Simulation summary

DFT-PBE run on Sn₂SSe (space group P4/mmm) finished: lowest optical phonon at the zone centre (negative if imaginary) = -97.18 cm⁻¹
PET-MAD-S 1.6 (machine-learned potential) run on SrPbTi₂S₆ (space group P4/mmm), under 3 GPa finished: volume = 21.0 Å³/atom